DFT results

CaRh6Zn5 (space group Immm) was studied in r2SCAN, where its enthalpy of formation equals -0.37 eV/atom.
Within r2SCAN, LiCe(BH4)3Cl (space group I-43m) is found to have a Ce 5d electron count per atom (filled states) of 1.6, a Ce 4f electron count per atom (filled states) of 1.2, a VBM-referenced center of mass of the occupied Ce 4f partial DOS of -0.34 eV, a B 2p electron count per atom (filled states) of 2.7, a VBM-referenced center of mass of the occupied B 2p partial DOS of -3.63 eV and a H 1s electron count per atom (filled states) of 0.9.